According to PET-OMat-S (machine-learned potential), Ni4InGaZn2 (space group Pmmm) has a heat of formation of -0.2 eV per atom. According to PBE, K4P3Cl3 (space group Cm) has a volume of 41 Å³ per atom. According to LDA, an ultrathin sheet of Sn2GeSe6 has a direction-averaged hole mass mh (harmonic mean) of 0.305 m_e. At the RPBE level, InAl3O6 (space group Cm) (remark: doubtful: it includes the strain energy of another functional's geometry) shows a heat of formation of -2.3 eV per atom. According to PBEsol, CdZnSSe (space group Pmm2) (ε = +3.6% along [010], all other strain components zero) has a CBM effective mass of 0.09 m_e. According to PBEsol, Ge5C3 (space group P3m1) has a N(E) within ~0.2 eV of EF of 0.300 states/eV per atom. At the r²SCAN+D3(BJ) level, HfPtSSe3 (space group P3m1) shows a calculated min. direct gap of 1.276 eV. At the GW (G0W0@PBEsol) level, rhombohedral perovskite LaAlO3 shows a calculated min. direct gap of 5.770 eV. In experiments on LaAlO3 (R-3c), the band gap is 5.6 eV (perovskite). According to PBEsol, Pb2HfNbO6 (space group P4/mmm) (+1.5% biaxial strain parallel to (001), zero out-of-plane strain) (remark: doubtful) has a strain energy of 7.738 meV atom⁻¹. According to MACE-MPA-0 (machine-learned potential), W2Cr (space group P-3m1) has a heat of formation of 0.4 eV per atom. According to PBE, Ni6MgAlC2 (space group P4/mmm) (at 15 GPa) has a relative change in volume ΔV/V0 of -6.595 %. According to WC, H2CdO2 (space group P-3m1) has a calculated min. direct gap of 1.951 eV.